Relaxed structures from a DFT study of N on O's site near the interface of amorphous Al2O3 on amorphous InGaZn4O7

They can include metastable forms and reference structures, such as a clean host or a free molecule. Learned potentials proposed many of the starting structures, and made any amorphous part.

A periodic cell (Al52Ga11In11NO154Zn44, charge +3), relaxed in r2SCAN:
273
Lattice="11 0 0 0 11 0 0 0 25.5228" pbc="T T T"
Al 3.631 1.314 0.018
Zn 3.551 4.289 0.047
O 5.476 3.748 0.143
Zn 0.576 1.296 0.156
Zn 2.408 6.819 0.184
O 8.607 7.748 0.238
Al 10.699 4.533 0.32
Zn 5.106 8.639 0.404
Ga 6.668 0.485 0.508
Zn 10.571 7.846 0.458
O 7.047 9.72 0.603
In 7.613 5.835 0.674
O 3.206 8.746 0.778
Zn 8.63 2.31 1.384
O 2.999 5.547 1.424
O 6.021 7.205 1.454
O 3.931 1.837 1.691
O 10.427 1.534 1.789
O 7.757 3.979 2.029
O 6.885 1.341 2.123
O 10.83 4.425 2.114
O 0.791 7.581 2.149
In 5.72 3.173 2.224
In 7.707 8.453 2.173
Zn 4.449 6.526 2.349
Zn 1.308 5.696 2.484
O 8.654 6.593 2.635
Zn 2.324 8.809 2.577
Zn 10.605 10.86 2.693
Ga 3.02 0.9 2.999
O 9.482 9.338 3.035
O 1.623 10.627 2.969
Zn 0.304 2.752 3.143
O 4.904 4.886 3.267
Zn 10.411 7.629 3.534
In 8.876 4.787 3.646
O 3.764 7.874 3.644
O 6.894 9.568 3.749
Zn 6.263 0.612 3.835
O 2.125 2.352 3.813
O 4.343 10.953 3.877
O 5.465 2.512 4.321
O 1.883 5.388 4.38
In 3.434 3.826 4.487
Zn 5.187 8.952 4.521
O 10.132 3.342 4.683
Ga 8.611 10.02 4.669
O 10.231 0.189 4.758
Zn 5.704 5.803 4.802
O 0.95 8.384 4.907
Zn 1.002 10.359 4.914
Zn 2.58 7.154 5.04
O 9.891 6.329 5.081
O 7.498 5.014 5.295
O 7.624 0.477 5.387
O 6.313 7.41 5.649
Zn 4.16 0.541 5.716
In 0.314 4.807 5.708
Zn 9.391 1.602 5.885
Ga 8.092 6.859 5.948
O 8.902 8.675 5.927
O 4.57 4.665 5.983
In 6.388 3.244 6.13
O 2.305 0.099 6.165
O 4.78 9.706 6.363
O 1.663 3.495 6.641
In 10.761 7.938 6.585
O 3.227 7.417 6.848
O 5.301 1.474 6.937
Zn 1.474 1.587 6.944
Zn 6.555 10.9 6.905
Zn 2.804 9.341 6.975
O 8.233 2.594 7.162
Zn 5.452 8.205 7.381
O 0.435 6.088 7.454
O 10.695 1.276 7.599
Zn 4.458 5.363 7.757
O 8.591 6.839 7.791
O 0.976 9.082 7.834
O 5.789 3.878 8.209
Zn 2.082 6.937 8.323
O 6.819 9.71 8.361
Zn 4.498 2.339 8.476
Ga 1.771 3.819 8.458
Zn 9.779 2.702 8.561
O 5.501 6.738 8.616
Zn 0.181 10.671 8.606
O 2.604 2.169 8.856
Zn 7.212 2.734 8.862
Zn 10.003 5.681 8.88
O 2.942 5.085 8.995
Zn 7.091 5.755 9.008
In 8.381 8.543 9.098
O 0.165 3.917 9.36
O 8.445 4.487 9.396
O 9.54 10.183 9.694
O 4.496 9.244 9.842
O 5.763 1.603 9.88
Zn 5.801 10.598 9.964
O 2.414 7.418 10.136
O 8.667 2.126 10.199
O 10.303 7.163 10.152
O 1.251 10.896 10.273
Zn 5.407 7.643 10.405
O 7.398 7.303 10.473
Ga 8.558 0.398 10.768
In 2.226 1.667 10.915
Zn 3.094 5.336 10.917
In 2.77 9.485 10.879
Ga 0.873 7.168 11.11
Ga 8.297 3.783 11.218
Zn 0.149 4.214 11.347
Ga 5.393 2.587 11.384
Zn 10.749 9.944 11.385
O 7.124 10.497 11.381
O 3.663 3.252 11.508
O 6.485 4.103 11.466
O 3.639 0.32 11.711
Zn 8.891 7.06 11.712
O 9.463 5.054 11.879
O 1.304 5.584 12.022
O 1.153 8.742 12.03
O 0.671 2.499 12.121
O 5.134 6.772 12.141
O 9.653 0.325 12.287
N 4.027 5.962 12.523
O 9.452 8.713 12.563
Zn 6.584 5.67 12.812
Ga 10.097 1.923 13.019
O 8.448 2.78 12.97
Zn 7.966 9.822 13.021
O 5.585 1.82 13.154
Al 4.21 0.643 13.345
Zn 4.401 4.145 13.393
O 3.139 6.745 13.41
O 8.043 6.491 13.723
Zn 0.038 8.71 13.737
Zn 9.675 5.529 13.848
Al 1.605 5.638 13.95
Zn 1.64 2.589 14.108
Ga 7.037 2.589 14.18
O 2.75 4.204 14.249
O 6.211 4.293 14.317
O 0.116 4.353 14.283
O 0.218 6.902 14.274
O 4.266 10.164 14.279
O 2.891 1.17 14.364
O 0.991 10.171 14.438
O 5.91 8.092 14.477
O 10.773 1.819 14.69
O 7.214 10.386 14.671
Zn 4.087 7.496 14.963
Al 7.428 7.433 15.135
Al 2.624 10.498 15.2
Al 5.656 9.704 15.31
Al 0.123 0.303 15.453
O 7.695 1.827 15.756
O 1.815 5.857 15.88
O 8.854 8.069 15.933
Al 10.869 3.796 15.97
Al 7.983 0.114 16.054
Al 3.005 4.355 16.111
Al 5.951 4.762 16.1
O 4.35 5.806 16.107
Al 0.294 6.711 16.067
O 2.989 8.961 16.138
O 9.698 10.614 16.149
O 4.689 3.318 16.196
O 1.565 3.196 16.256
O 6.9 6.337 16.402
O 10.089 5.475 16.509
O 5.37 0.178 16.575
O 1.459 0.445 16.552
O 6.116 8.835 16.845
O 7.475 4.119 16.904
O 0.383 8.245 16.974
Al 9.772 9.034 17.001
Al 4.964 1.831 17.123
O 9.948 2.879 17.12
Al 1.774 1.931 17.464
Al 8.069 2.549 17.485
Al 8.546 5.41 17.496
Al 2.027 8.742 17.62
Al 3.697 6.168 17.761
O 7.7 10.865 17.791
O 3.414 1.529 17.961
O 3.104 4.551 17.976
Al 6.496 7.448 17.958
Al 6.047 10.187 18.065
O 6.289 2.317 18.231
O 2.584 7.292 18.464
O 5.195 6.394 18.602
O 7.887 6.593 18.673
O 9.562 9.383 18.716
O 2.2 10.079 18.752
O 1.158 2.758 18.897
O 8.921 1.81 18.96
Al 10.286 3.029 19.022
O 9.207 4.499 19.009
O 6.064 8.762 19.214
Al 8.958 0.065 19.25
Al 3.376 0.32 19.272
O 5.121 0.085 19.384
Al 2.562 4.032 19.587
Al 5.854 3.014 19.766
O 1.206 5.266 19.956
O 6.577 4.586 20.133
O 0.805 8.363 20.107
Al 10.07 8.391 20.074
O 4.035 3.016 20.152
Al 8.31 5.532 20.168
O 10.715 0.224 20.271
Al 5.324 5.806 20.267
Al 2.071 6.963 20.263
Al 1.201 10.107 20.405
O 9.549 6.83 20.532
O 3.627 5.521 20.618
O 7.801 10.784 20.579
Al 5.093 8.556 20.656
O 2.496 0.332 20.798
Al 6.15 0.263 20.932
O 10.561 3.051 20.878
O 3.345 8.27 20.947
O 6.005 1.998 21.198
O 5.91 7.091 21.304
Al 0.549 4.436 21.366
Al 10.763 1.448 21.63
O 9.514 9.095 21.62
O 5.325 9.911 21.716
Al 4.381 2.548 21.886
O 2.152 3.781 21.969
O 8.352 5.516 22.043
O 1.83 6.587 22.089
Al 9.049 7.254 22.213
Al 8.473 10.451 22.231
O 0.987 9.985 22.364
O 9.267 1.121 22.509
Al 3.283 5.299 22.494
Al 2.376 0.26 22.584
Al 2.966 8.037 22.724
O 4.003 1.083 22.785
O 4.735 4.049 22.808
O 1.099 1.579 22.883
O 10.782 4.799 22.94
O 6.877 0.262 23.011
O 7.672 7.862 23.095
O 4.201 6.799 23.18
Al 5.991 7.182 23.176
Al 8.957 4.548 23.345
O 10.443 7.458 23.315
O 7.56 3.346 23.409
Al 10.665 9.259 23.41
Al 5.096 10.499 23.425
Al 7.923 1.626 23.541
O 3.281 9.792 23.5
Al 0.81 6.316 23.636
Al 1.635 3.221 23.708
O 9.021 9.918 23.892
Al 6.048 4.165 24.023
O 2.291 5.05 24.067
O 5.783 8.829 24.138
O 1.924 7.83 24.187
O 6.507 5.829 24.295
Al 7.762 8.868 24.591
O 3.002 2.677 24.706
Al 2.138 9.518 25.019
O 5.062 0.359 25.109
O 0.389 3.116 25.053
O 9.089 4.723 25.121
O 0.324 9.499 25.124
O 8.04 1.448 25.271
O 0.399 6.095 25.437
O 2.197 0.271 25.508

A periodic cell (Al52Ga11In11NO154Zn44, charge +5), relaxed in HSE06:
273
Lattice="11 0 0 0 11 0 0 0 25.5228" pbc="T T T"
Zn 3.559 4.238 0.048
O 5.467 3.673 0.107
Zn 2.489 6.791 0.092
Zn 0.576 1.27 0.154
Al 10.718 4.526 0.286
O 8.634 7.765 0.297
Zn 10.604 7.83 0.444
Zn 5.14 8.652 0.43
Ga 6.679 0.456 0.494
O 7.055 9.695 0.644
In 7.643 5.859 0.675
O 3.217 8.727 0.745
Zn 8.653 2.265 1.344
O 3.015 5.545 1.378
O 6.056 7.216 1.493
O 3.93 1.824 1.645
O 10.443 1.495 1.806
O 7.771 3.951 1.962
O 6.91 1.316 2.103
O 10.85 4.407 2.081
In 5.745 3.118 2.167
O 0.77 7.578 2.155
In 7.731 8.447 2.248
Zn 4.453 6.513 2.317
Zn 1.328 5.702 2.422
Zn 2.288 8.816 2.51
O 8.669 6.552 2.654
Zn 10.582 10.863 2.807
Ga 3.024 0.904 2.95
O 1.637 10.628 3.004
Zn 0.355 2.733 3.123
O 4.907 4.82 3.154
O 9.463 9.314 3.225
In 8.969 4.697 3.511
Zn 10.423 7.616 3.549
O 3.75 7.881 3.586
O 2.18 2.358 3.801
O 6.93 9.584 3.812
O 4.369 10.985 3.825
Zn 6.356 0.632 3.853
O 5.507 2.493 4.295
O 1.905 5.406 4.342
Zn 5.096 9.114 4.273
In 3.465 3.848 4.44
O 10.215 3.386 4.649
Zn 5.868 5.615 4.615
O 10.276 0.208 4.82
O 0.937 8.391 4.911
Ga 8.653 10.015 4.862
Zn 2.562 7.204 4.994
Zn 1.071 10.356 4.973
O 9.899 6.388 5.133
O 7.598 4.753 5.205
O 6.58 7.217 5.408
O 7.624 0.469 5.479
Zn 4.133 0.495 5.668
In 0.373 4.821 5.674
O 4.616 4.707 5.894
Ga 8.17 6.441 5.934
Zn 9.408 1.584 5.954
In 6.395 3.12 6.118
O 2.347 0.044 6.276
O 4.894 9.62 6.252
O 9.061 8.989 6.435
O 1.67 3.5 6.646
In 10.876 7.947 6.621
Zn 5.244 7.757 6.709
O 3.236 7.451 6.803
O 5.229 1.425 6.924
Zn 6.436 10.814 6.925
Zn 1.522 1.589 6.968
O 8.257 2.603 7.204
Zn 3.037 9.429 7.319
O 0.501 6.073 7.43
O 10.734 1.261 7.608
Zn 4.454 5.248 7.741
O 8.608 6.684 7.717
O 1.091 9.028 7.968
O 5.744 3.821 8.117
Zn 2.149 6.929 8.337
Ga 1.734 3.843 8.449
O 5.535 6.757 8.351
Zn 4.458 2.313 8.456
Zn 9.779 2.613 8.608
In 8.415 8.698 8.554
O 6.769 9.935 8.583
Zn 0.171 10.638 8.572
Zn 10.005 5.641 8.835
O 2.556 2.184 8.858
Zn 7.199 2.826 8.873
O 2.94 5.075 9.012
Zn 7.119 5.891 9.004
O 4.192 9.579 9.348
O 0.123 3.928 9.354
O 8.347 4.515 9.454
Zn 5.675 8.313 9.498
O 9.487 10.161 9.628
O 5.682 1.786 9.963
O 10.397 7.064 10.125
O 7.426 7.569 10.144
Zn 5.538 10.843 10.107
O 8.609 2.11 10.209
O 2.505 7.386 10.189
O 1.164 10.935 10.291
Ga 8.413 0.332 10.662
In 2.644 9.487 10.685
In 2.179 1.658 10.89
Zn 3.054 5.125 10.991
Ga 0.921 7.126 11.094
Ga 8.247 3.799 11.222
Zn 0.069 4.263 11.338
Zn 10.634 9.875 11.298
Zn 8.848 7.178 11.432
O 6.95 10.593 11.439
Ga 5.294 2.766 11.451
O 3.528 3.257 11.466
O 6.444 4.197 11.549
O 3.663 0.224 11.607
O 9.387 5.114 11.88
O 1.117 8.735 11.963
O 0.601 2.52 12.062
O 1.335 5.561 12.072
O 9.536 0.269 12.195
O 5.004 6.781 12.399
N 3.864 6.374 12.52
O 9.393 8.679 12.541
Ga 10.053 1.836 12.914
O 8.442 2.779 12.947
Zn 6.574 5.483 13.007
Zn 7.929 9.857 12.982
Al 4.197 0.568 13.233
O 5.529 1.854 13.18
O 3.184 6.823 13.48
Zn 0.029 8.736 13.665
Zn 9.613 5.639 13.79
O 7.923 6.516 13.788
Zn 1.501 2.678 14.049
Al 1.48 5.57 13.987
O 2.971 1.391 14.182
Ga 7.13 2.574 14.215
O 0.17 6.92 14.248
Zn 4.284 3.088 14.282
O 2.792 4.293 14.261
O 0.051 4.367 14.309
O 6.194 4.185 14.446
O 1.056 10.15 14.43
O 4.234 10.25 14.36
O 5.852 8.166 14.543
O 10.763 1.736 14.569
O 7.238 10.412 14.695
Al 7.382 7.486 15.196
Zn 4.139 7.573 15.268
Al 2.633 10.489 15.259
Al 0.159 0.293 15.413
Al 5.678 9.781 15.366
O 7.726 1.83 15.794
O 1.727 5.9 15.853
Al 10.853 3.906 16.037
Al 0.214 6.79 16.047
O 8.866 8.06 15.963
Al 8.035 0.12 16.078
O 4.651 3.272 16.237
Al 2.882 4.487 16.171
Al 5.963 4.782 16.175
O 4.296 5.803 16.209
O 2.995 8.966 16.204
O 9.749 10.617 16.158
O 1.533 3.242 16.252
O 1.553 0.52 16.446
O 6.818 6.372 16.43
O 5.38 0.188 16.621
O 10.083 5.525 16.552
O 6.161 8.855 16.877
O 7.481 4.151 16.958
O 0.383 8.282 16.981
Al 9.763 9.051 17.035
O 9.941 2.921 17.116
Al 4.974 1.805 17.232
Al 1.794 1.973 17.462
Al 8.088 2.57 17.512
Al 8.586 5.396 17.572
Al 2.01 8.726 17.681
O 7.732 10.861 17.801
Al 3.728 6.126 17.92
O 3.406 1.527 17.999
O 3.061 4.537 18.017
Al 6.513 7.45 18.003
Al 6.086 10.19 18.115
O 6.308 2.348 18.266
O 2.59 7.28 18.493
O 5.242 6.372 18.672
O 7.91 6.594 18.694
O 9.565 9.382 18.743
O 2.173 10.105 18.745
O 1.147 2.748 18.896
O 8.946 1.806 18.95
Al 10.301 3.02 19.048
O 9.225 4.493 19.05
O 6.059 8.755 19.237
Al 8.982 0.069 19.282
Al 3.377 0.306 19.298
O 5.134 0.102 19.396
Al 2.569 4.025 19.672
Al 5.881 3.018 19.817
O 1.204 5.268 19.966
O 0.807 8.37 20.098
Al 10.068 8.387 20.099
O 4.063 3.014 20.171
O 6.608 4.584 20.176
Al 8.326 5.529 20.209
O 10.707 0.227 20.278
Al 5.354 5.79 20.345
Al 2.054 6.962 20.286
Al 1.186 10.116 20.425
O 3.64 5.513 20.614
O 9.558 6.827 20.558
O 7.805 10.783 20.585
Al 5.098 8.54 20.683
O 2.496 0.316 20.809
O 10.568 3.045 20.89
O 3.351 8.252 20.947
Al 6.164 0.262 20.979
O 6.019 1.997 21.232
O 5.927 7.094 21.348
Al 0.542 4.441 21.37
Al 10.766 1.443 21.643
O 9.505 9.085 21.636
O 5.32 9.903 21.72
Al 4.39 2.541 21.908
O 2.16 3.779 21.928
O 8.363 5.516 22.063
O 1.836 6.575 22.087
Al 9.051 7.252 22.24
Al 8.48 10.447 22.243
O 0.974 9.996 22.363
O 9.27 1.113 22.512
Al 3.285 5.293 22.498
Al 2.377 0.255 22.592
Al 2.976 8.031 22.719
O 4.007 1.071 22.791
O 4.747 4.055 22.8
O 1.107 1.581 22.869
O 10.791 4.789 22.945
O 6.879 0.253 22.987
O 4.202 6.791 23.191
Al 5.998 7.179 23.22
O 7.689 7.826 23.158
O 10.451 7.455 23.323
O 7.574 3.345 23.415
Al 8.967 4.542 23.354
Al 10.67 9.255 23.42
Al 5.096 10.475 23.43
Al 7.918 1.623 23.525
O 3.282 9.78 23.485
Al 0.812 6.31 23.63
Al 1.627 3.213 23.692
O 9.023 9.91 23.901
Al 6.057 4.155 24.028
O 2.292 5.032 24.047
O 5.792 8.826 24.149
O 1.918 7.832 24.159
O 6.489 5.818 24.34
Al 7.786 8.857 24.63
O 2.993 2.659 24.674
O 0.387 3.095 25.041
Al 2.146 9.509 24.999
O 5.074 0.332 25.101
O 9.106 4.746 25.114
O 0.337 9.495 25.119
O 8.037 1.415 25.245
O 0.432 6.084 25.43
O 2.208 0.258 25.486
Al 3.642 1.299 25.494

A periodic cell (Al52Ga11In11NO154Zn44, charge +5), relaxed in HSE06:
273
Lattice="11 0 0 0 11 0 0 0 25.5228" pbc="T T T"
Zn 3.55 4.294 0.017
Zn 0.578 1.306 0.135
O 5.471 3.741 0.119
Zn 2.389 6.863 0.201
O 8.612 7.754 0.246
Al 10.719 4.535 0.294
Zn 10.578 7.842 0.42
Zn 5.118 8.652 0.398
Ga 6.67 0.483 0.487
O 7.052 9.721 0.595
In 7.628 5.847 0.663
O 3.208 8.763 0.751
Zn 8.628 2.32 1.345
O 3.006 5.558 1.388
O 6.035 7.212 1.448
O 3.925 1.829 1.654
O 10.425 1.539 1.772
O 7.749 3.993 2.002
O 6.88 1.353 2.092
O 10.844 4.427 2.082
O 0.802 7.572 2.133
In 5.721 3.169 2.181
In 7.708 8.455 2.163
Zn 4.451 6.529 2.318
Zn 1.323 5.68 2.451
Zn 2.306 8.836 2.533
O 8.653 6.592 2.639
Zn 10.564 10.872 2.684
O 1.616 10.653 2.943
Ga 3.02 0.915 2.969
Zn 0.309 2.763 3.121
O 9.468 9.334 3.056
O 4.885 4.867 3.219
Zn 10.396 7.621 3.481
In 8.877 4.773 3.606
O 3.755 7.893 3.603
O 6.899 9.581 3.72
Zn 6.283 0.646 3.817
O 2.145 2.368 3.798
O 4.344 10.979 3.866
O 5.483 2.532 4.296
O 1.884 5.385 4.366
Zn 5.153 9.034 4.408
In 3.448 3.836 4.452
O 10.14 3.386 4.65
Zn 5.754 5.722 4.724
Ga 8.586 10.007 4.683
O 10.199 0.189 4.758
O 0.953 8.414 4.893
Zn 0.986 10.389 4.864
Zn 2.549 7.169 4.96
O 9.885 6.372 5.081
O 7.527 4.979 5.276
O 7.59 0.453 5.396
O 6.336 7.364 5.513
Zn 4.129 0.539 5.701
In 0.308 4.825 5.672
Zn 9.338 1.557 5.908
Ga 8.102 6.834 5.898
O 4.578 4.652 5.967
O 8.87 8.7 6.007
O 2.274 0.118 6.147
In 6.38 3.222 6.109
O 4.805 9.682 6.351
In 10.765 7.947 6.533
O 1.607 3.509 6.644
O 3.176 7.449 6.8
O 5.246 1.495 6.923
Zn 1.414 1.601 6.913
Zn 2.729 9.373 6.934
Zn 6.47 10.867 6.895
Zn 5.167 7.9 7.028
O 8.191 2.589 7.15
O 0.417 6.102 7.427
O 10.654 1.286 7.613
Zn 4.435 5.222 7.792
O 8.531 6.813 7.762
O 0.944 9.072 7.823
O 5.818 3.86 8.221
Zn 2.065 6.918 8.308
Ga 1.727 3.816 8.445
Zn 4.456 2.307 8.475
O 5.497 6.704 8.498
Zn 9.727 2.733 8.557
O 6.978 10.152 8.559
Zn 0.116 10.656 8.575
O 2.555 2.166 8.837
Zn 7.149 2.575 8.827
Zn 7.095 5.677 8.867
Zn 10.001 5.703 8.858
In 8.256 8.603 8.872
O 2.907 5.071 9.015
O 0.152 3.922 9.381
O 8.471 4.467 9.387
O 9.533 10.065 9.69
O 4.52 9.275 9.926
O 5.664 1.677 9.956
O 2.438 7.425 10.116
Zn 5.763 10.69 10.077
O 8.603 2.079 10.173
O 10.371 7.062 10.211
Zn 5.527 7.727 10.172
O 1.214 10.872 10.237
O 7.412 7.347 10.349
Ga 8.52 0.318 10.684
In 2.717 9.491 10.777
In 2.157 1.645 10.864
Zn 3.038 5.067 10.986
Ga 0.933 7.13 11.113
Ga 8.275 3.759 11.159
Zn 0.099 4.252 11.34
Zn 10.713 9.831 11.327
Ga 5.311 2.704 11.426
O 3.558 3.24 11.444
O 6.474 4.143 11.507
O 7.086 10.581 11.494
Zn 8.88 7.096 11.606
O 3.562 0.297 11.685
O 9.404 5.035 11.906
O 1.192 8.708 12.027
O 0.652 2.52 12.096
O 1.365 5.558 12.087
O 9.665 0.274 12.191
O 5.059 6.808 12.211
N 3.905 6.397 12.414
O 9.463 8.671 12.598
Ga 10.095 1.846 12.945
O 8.455 2.728 12.931
Zn 6.612 5.433 12.964
Zn 8.021 9.857 13.027
O 5.534 1.847 13.185
Al 4.192 0.575 13.268
O 3.319 6.793 13.423
O 7.954 6.493 13.747
Zn 0.093 8.727 13.716
Zn 9.63 5.579 13.824
Al 1.482 5.53 13.994
Zn 1.551 2.636 14.079
Ga 7.151 2.549 14.203
O 3.018 1.363 14.318
Zn 4.329 3.108 14.279
O 0.068 4.337 14.317
O 2.812 4.276 14.256
O 0.189 6.89 14.251
O 4.256 10.22 14.344
O 6.221 4.177 14.433
O 5.89 8.161 14.505
O 1.09 10.169 14.45
O 10.788 1.744 14.609
O 7.265 10.423 14.701
Al 7.407 7.469 15.162
Zn 4.199 7.591 15.31
Al 5.705 9.782 15.34
Al 2.67 10.524 15.281
Al 0.176 0.289 15.441
O 7.743 1.835 15.798
O 1.756 5.886 15.843
Al 10.873 3.876 16.042
O 8.874 8.051 15.95
Al 8.05 0.126 16.089
Al 0.247 6.772 16.052
O 4.672 3.288 16.239
Al 2.908 4.474 16.178
Al 5.982 4.783 16.17
O 4.308 5.806 16.206
O 3.016 8.975 16.209
O 9.757 10.607 16.159
O 1.556 3.234 16.26
O 6.818 6.376 16.398
O 1.548 0.51 16.494
O 10.109 5.509 16.548
O 5.391 0.197 16.603
O 6.133 8.851 16.858
O 7.503 4.16 16.952
O 0.397 8.274 16.972
Al 9.772 9.037 17.028
O 9.95 2.916 17.129
Al 4.986 1.809 17.226
Al 1.805 1.973 17.482
Al 8.094 2.575 17.516
Al 8.62 5.386 17.577
Al 2.025 8.734 17.68
O 7.734 10.851 17.801
Al 3.734 6.123 17.921
O 3.423 1.532 18
O 3.07 4.534 18.021
Al 6.521 7.447 17.983
Al 6.082 10.187 18.1
O 6.319 2.356 18.258
O 2.599 7.282 18.486
O 5.258 6.364 18.655
O 7.923 6.593 18.668
O 9.577 9.383 18.733
O 2.195 10.104 18.752
O 1.154 2.754 18.907
O 8.945 1.806 18.953
Al 10.308 3.015 19.057
O 9.239 4.495 19.057
O 6.065 8.753 19.219
Al 8.99 0.067 19.28
Al 3.392 0.311 19.302
O 5.148 0.105 19.386
Al 2.579 4.036 19.689
Al 5.895 3.022 19.812
O 1.206 5.283 19.961
O 0.819 8.379 20.092
Al 10.082 8.4 20.096
O 4.08 3.021 20.168
O 6.621 4.589 20.169
Al 8.329 5.539 20.205
O 10.717 0.235 20.27
Al 5.362 5.792 20.332
Al 2.063 6.973 20.283
Al 1.2 10.125 20.425
O 9.552 6.845 20.544
O 3.647 5.52 20.598
O 7.816 10.778 20.582
Al 5.106 8.546 20.671
O 2.505 0.33 20.807
O 10.57 3.049 20.891
O 3.361 8.259 20.942
Al 6.177 0.264 20.971
O 6.036 2 21.224
O 5.939 7.098 21.323
Al 0.541 4.451 21.363
Al 10.775 1.448 21.643
O 9.534 9.102 21.633
O 5.326 9.911 21.708
Al 4.409 2.545 21.902
O 2.167 3.79 21.901
O 8.375 5.527 22.058
O 1.847 6.589 22.081
Al 9.063 7.26 22.232
Al 8.489 10.451 22.24
O 0.982 10.013 22.361
O 9.276 1.12 22.508
Al 3.292 5.302 22.487
Al 2.385 0.268 22.593
Al 2.992 8.032 22.721
O 4.019 1.077 22.78
O 4.753 4.061 22.792
O 1.117 1.598 22.864
O 10.794 4.801 22.936
O 6.886 0.257 22.984
O 7.687 7.865 23.108
O 4.219 6.789 23.166
Al 6.008 7.186 23.193
O 10.463 7.462 23.313
O 7.574 3.354 23.404
Al 8.971 4.55 23.353
Al 10.675 9.263 23.406
Al 5.097 10.487 23.42
Al 7.922 1.632 23.521
O 3.288 9.787 23.477
Al 0.831 6.316 23.627
Al 1.642 3.23 23.683
O 9.032 9.921 23.896
Al 6.062 4.171 24.02
O 2.289 5.035 24.026
O 5.788 8.829 24.128
O 1.939 7.83 24.165
O 6.521 5.83 24.302
Al 7.774 8.874 24.596
O 3.013 2.682 24.668
O 0.401 3.122 25.029
Al 2.144 9.525 24.987
O 5.067 0.35 25.092
O 9.103 4.731 25.12
O 0.337 9.494 25.11
O 8.03 1.446 25.244
O 2.198 0.281 25.445
O 0.419 6.096 25.419
Al 3.636 1.317 25.499
